DFT results

PET-OMat-S (machine-learned potential) predicts that tetragonal CuCoAl₂ (P4/mmm) has a bulk modulus B of 140 GPa.
SevenNet-l3i5 (machine-learned potential) predicts that monoclinic Al₆WZr (C2/m) has a bulk modulus B of 128 GPa.
MACE-MPA-0 (machine-learned potential) predicts that orthorhombic Zn₆MgO₇ (Imm2) has a bulk modulus B of 128 GPa.
In experiments on Sn3N4 (γ, spinel, Fd-3m), the bulk modulus is 149 GPa (equation of state). PET-OMat-S (machine-learned potential) gives Sn3N4 (P31c) a bulk modulus B of 116 GPa.
PET-OMat-S (machine-learned potential) predicts that orthorhombic MoHf₂CN₂ (Imm2) has a bulk modulus B of 257 GPa.
PET-MAD-S 1.6 (machine-learned potential) gives tetragonal Al₂GaAs₃ (I4̄m2) (with the lattice vectors of GaAl₂P₃) a bulk modulus B of 110 GPa.
PBE predicts that hexagonal GaBiO₃ (P6₃/mmc) has a bulk modulus B of 141 GPa.
SevenNet-l3i5 (machine-learned potential) gives rhombohedral ZnMgSi₂O₆ (R3) a bulk modulus B of 186 GPa.